Computed values

With PBEsol+D3(BJ), we obtain for the cesium rubidium potassium chloride Cs$_2$RbKCl$_4$ (P2/m, monoclinic) (remark: doubtful) a directionally averaged hole effective mass (harmonic mean) of 1.647 m_e.
With GLLB-SC, we obtain for MgCN$_2$ (R-3m, rhombohedral) (uniaxial [11-20] strain of -3%) a theoretical band gap E$_g$ of 5.9 eV.